Simulation summary

- MgCa2F6 (space group P-31m): HSE06+BSE E_b^exc of the direct-exciton ground state 1.530 eV, lowest bright exciton energy 7.519 eV, refractive index n at 589 nm with electron-hole interaction 1.511
- Ta2O5 (space group Pmmn), +1.6% biaxial strain parallel to (100): HSE06+BSE E_b^exc of the direct-exciton ground state 0.823 eV, refractive index n at 589 nm with electron-hole interaction 2.206 [expt.: unstrained Ta2O5 (phase not stated): refractive index = 2.24 (single crystal, at 514.5 nm)]
- TlAsF6 (space group R-3m), on the lattice of TlSbF6: G0W0+BSE E_b^exc of the direct-exciton ground state 2.906 eV, lowest bright exciton energy 7.153 eV, refractive index n at 589 nm with electron-hole interaction 1.513
- ScAlCO (space group P6_3mc), uniaxial [1-100] strain of -1.6%: HSE06+BSE E_b^exc of the direct-exciton ground state 0.342 eV, refractive index n at 589 nm with electron-hole interaction 3.031